Simulation summary

ditantalum nitride (Ta$_{2}$N) (I4$_{1}$/amd, #141) by DFT (PBEsol) -> density of states within about 0.2 eV of the Fermi energy 0.395 states/eV per atom
titanium arsenide (TiAs) (Fm-3m, #225) by DFT-LDA -> density of states within about 0.2 eV of the Fermi energy 0.804 states/eV per atom, Fermi velocity averaged over the Fermi surface 4.235 10⁵ m/s
Ag3 Cu3 Sn2 (Pm, #6), biaxially strained by -1% in the (001) plane by PBE+D3(BJ) -> density of states within about 0.2 eV of the Fermi energy 0.249 states/eV per atom
Ge2 La1 Pd2 (I4/mmm, #139) by TPSS -> density of states within about 0.2 eV of the Fermi energy 0.558 states/eV per atom
Al1 As1 Ta1 (C2, #5) by DFT (PBEsol) -> density of states within about 0.2 eV of the Fermi energy 0.484 states/eV per atom
Ge3 Ir1 La1 (I4mm, #107), biaxially strained by +2% in the (001) plane by DFT (PBEsol) -> density of states within about 0.2 eV of the Fermi energy 0.336 states/eV per atom, strain energy 8.772 meV per atom, mean biaxial stress (tension positive) 3.546 GPa
Nb2Mo2Se5S (Pm), +2.4% biaxial strain in the (001) plane by vdW-DF-cx (remark: doubtful: the average over energy may be far from the value at the Fermi level itself, and can even change the other way) -> density of states within about 0.2 eV of the Fermi energy 0.417 states/eV per atom
Mo1 N2 Ti3 (Imm2, #44), ε_[001] = +1.5%, uniaxial by DFT (PBEsol) -> density of states within about 0.2 eV of the Fermi energy 0.693 states/eV per atom, strain energy 1.769 meV per atom, σ$_{uniaxial}$ (tensile > 0) 3.307 GPa
V2SSe2 (P-3m1), at 2 GPa by DFT-LDA (remark: doubtful) -> density of states within about 0.2 eV of the Fermi energy 1.244 states/eV per atom, electron spin polarization in an energy window around E$_{F}$ 1.59 %
Au3 Cu3 Sn2 (R-3m, #166) by DFT (PBE) -> density of states within about 0.2 eV of the Fermi energy 0.267 states/eV per atom
Li1 Si2 (I4/mcm, #140) by r2SCAN meta-GGA -> density of states within about 0.2 eV of the Fermi energy 0.317 states/eV per atom
C3 Hf1 Ta2 (Immm, #71), biaxially strained by -0.5% in the (001) plane by PW91 -> density of states within about 0.2 eV of the Fermi energy 0.281 states/eV per atom, strain energy 1.210 meV per atom, mean biaxial stress (tension positive) -3.310 GPa
beta-beryllium by rVV10 (remark: doubtful) -> density of states within about 0.2 eV of the Fermi energy 0.118 states/eV per atom
Ga1 In1 N1 Sb1 (Pmc2$_{1}$, #26) by DFT-LDA -> density of states within about 0.2 eV of the Fermi energy 0.123 states/eV per atom
I1 Nb1 P1 (P-6m2, #187) by optB88-vdW -> density of states within about 0.2 eV of the Fermi energy 1.095 states/eV per atom
Hg1 Pb4 Rh1 (I422, #97) by r2SCAN meta-GGA -> density of states within about 0.2 eV of the Fermi energy 0.554 states/eV per atom